CaPdPtGe$_{2}$ [I$\bar{4}$m2]
functional: HSE06
theoretical energy gap: 0.00 eV